DFT results

formula; space group; functional; formation energy per atom [eV atom⁻¹]
barium lanthanum silver sulfide Ba2LaAg5S6; C2/m, monoclinic; GGA-PBEsol; -1.1
vanadium nickel phosphide V3NiP2; Pm, monoclinic; GGA-PBE; -0.8